Formula & Case & Functional & ¹⁷O hyperfine coupling (A_xx + A_yy + A_zz)/3 [MHz] & Anisotropic part b of the ¹⁷O hyperfine interaction (A∥ = a_iso + 2b) [MHz] & ¹⁷O quadrupole coupling constant [MHz] & Voronoi atomic spin population ρ [electrons] \\
\hline
monoclinic HfO₂ & Hf-site Ti adjacent to the N interstitial, charge +2, spin 1/2, about C1 symmetry, nucleus: O with 1 N at 1.36 Å, 1 Ti at 2.22 Å and 2 Hf at 2.29 to 2.40 Å, 1.36 Å from the atom with the most spin & PBEsol on HSE06 geometries & -6.88 & -22.6 & -10.7 & 0.128 \\